## α-quartz SiO2(0001) with 9.7 geminal silanols per nm², etch step (*O)SiF3 + HF(g) + MeOH(g) → *OH + CH3OH(g) + SiF4(g) (HF breaking the last Si-O back bond, with MeOH as the proton's relay; once the site has reacted with 1 HF), 1.44 nm² cell
RPBE//r²SCAN+rVV10 results
remark: not checked against measurements
co-adsorption energy of both molecules before reaction (negative if bound): -0.76 eV
reaction energy (from the separated reactants to the separated products): -1.08 eV
reaction energy (from the separated reactants to the adsorbed products, before desorption): -0.42 eV
desorption energy of both gaseous products: -0.66 eV

## non-crystalline Si3N4 with areal densities of 4.3 fluorine atoms/nm² and 4.3 NH groups/nm², etch step (*N)2(*NH)SiF + HF(g) + HF(g) → (*N)2SiF2···*NH2 + HF(g) (HF adding across the Si-N back bond (to *NH), with a second HF as the proton's relay), Si with F at 1.59 Å and N at 1.69, 1.80 and 1.84 Å in the initial state, 1.16 nm² per cell
r²SCAN+rVV10 results
remark: not checked against measurements; one patch of a glass that a learned potential made; one site of one small amorphous model; the surface is metastable, as it has a lower form
co-adsorption energy of both molecules before reaction (negative if bound): -1.18 eV